DFT results

Within r2SCAN, a complex of Cl replacing O and N replacing O in cuprite (Cu2O) (q = 0) (remark: such values missed their lab check, which had only other elements) is found to have a Cu 2p EB(defective) − EB(pristine) in the initial-state picture for an atom 1.0 Å from the defect centre of 0.06 eV, a Cu 2p EB(defective) − EB(pristine) in the initial-state picture for an atom 2.3 Å from the defect centre of 0.10 eV, a Cu 2p EB(defective) − EB(pristine) in the initial-state picture for an atom 2.4 Å from the defect centre of 0.11 eV, a Cu 2p EB(defective) − EB(pristine) in the initial-state picture for an atom 2.5 Å from the defect centre of 0.05 eV, a Cu 2p core-electron binding energy shift ΔCEBE referenced to defect-free bulk (initial-state model, mean of 2 atoms at a distance of 3.1 Å from the defect centre) of -0.04 eV and a Cu 2p EB(defective) − EB(pristine) in the initial-state picture for an atom 3.3 Å from the defect centre of -0.04 eV.